Simulation summary

tetragonal Pd2RhAl (No. 123)
functional: r2SCAN-L
formation energy from the elements: -0.47 eV atom⁻¹

rhombohedral Pb3Sn2SeTe4 (No. 166), -0.8% biaxial strain parallel to (11-20)
functional: HSE06
remark: without LO-TO splitting
highest-frequency Γ mode without LO–TO splitting: 140 1/cm

cubic Lu3ZrO (No. 221)
functional: PBEsol
density of states within about 0.2 eV of the Fermi energy: 1.191 states/eV per atom
arithmetic mean of the Voigt and Reuss shear moduli: 44.10 GPa
polycrystalline Young's modulus (Hill): 113.5 GPa
elastic modulus C11: 121.2 GPa
elastic modulus C12: 72.39 GPa
elastic modulus C44: 65.52 GPa

A15 V3Pb
functional: mBEEF
density of states within about 0.2 eV of the Fermi energy: 1.339 states/eV per atom

triclinic Bi2Cl2I3Br (No. 1)
functional: HSE06+D3(BJ)
incompressibility: 12 GPa

orthorhombic Tl3H2F (No. 71), 1.5 GPa
functional: PBEsol
volume per atom: 17.3 A^3/atom

tetragonal yttrium platinum borocarbide (YPt2B2C) (No. 139)
functional: r2SCAN
out-of-plane (c-axis) ρλ product: 11.24 10⁻¹⁶ Ω m²

tetragonal Mg2Cd3Te5 (No. 119)
functional: r2SCAN
lattice constant a: 4.622 Å
unit cell dimension c: 32.45 Å
crystal density: 4.905 g/cm^3
mean nearest-neighbour (NN) spacing: 2.815 Å

tetragonal MgLi2SnTe4 (No. 82)
functional: v2-sregTM
harmonic average of the effective mass of holes over crystal directions: 0.456 mₑ

tetragonal DyYV2O8 (No. 119)
functional: MACE-MPA-0 (machine-learned potential)
S-wave velocity of the polycrystalline material: 3.172 km s⁻¹
Debye temperature from elastic constants: 440.6 K

LaCoCd5 (P4/mmm)
functional: PET-OMat-S (machine-learned potential)
formation energy from the elements: -0.03 eV atom⁻¹

tetragonal Fe2PtPd (No. 123), +2.4% biaxial strain parallel to (001)
functional: EAM (force field)
lowest optical phonon frequency at Γ (imaginary shown as negative): 117.4 1/cm